First-principles data

Sr3Ni4Pt2Zn6 (I4/mmm) / r2SCAN+rVV10 / magnetization M: 0.00 μB/atom